Compound & Space group & Case & Method & Remark & Result \\
\hline
C$_{4}$NbTaTi$_{2}$ & I4/mmm & - & r2SCAN & - & lattice constant a 4.409 Å; unit cell dimension c 8.802 Å \\
NaCuMnSe2 & Cm & neutral Se-on-Cu antisite, 30-atom cell & r2SCAN & - & net spin magnetisation per cell 1.001 Bohr magnetons; largest single-site spin moment (m$_{max}$) 4.186 Bohr magnetons \\
Pb$_{2}$S$_{3}$SeSn$_{2}$(10$\bar{1}$0) & R$\bar{3}$m & d$_{slab}$ = 3.6 Å & PBEsol & - & E$_{surf}$ 0.45 J/m^2 \\
Ga$_{3}$NiSi$_{2}$Y$_{3}$ & P$\bar{6}$2m & - & r2SCAN & - & electronic density of states near the Fermi level (within about 0.2 eV) 0.455 states/eV per atom \\
AgSn$_{4}$ & P4/nbm & - & r2SCAN+SOC & doubtful & electronic density of states near the Fermi level (within about 0.2 eV) 0.403 states/eV per atom \\
L12 ScGa3 & Pm-3m & Sn substituting for Ga, 1 in 24 & HSE06 & - & ΔE$_{sub}$ 0.66 eV \\
BaO$_{3}$ & Aea2 & - & RS-DDH & - & calculated largest spacing between adjacent energy levels near the Fermi level 5.879 eV; calculated electronic gap between occupied and empty levels 5.879 eV \\
Ta$_{2}$W(10$\bar{1}$1) & P$\bar{3}$m1 & d$_{slab}$ = 9.2 Å & HSE06 & - & calculated band gap 0.00 eV \\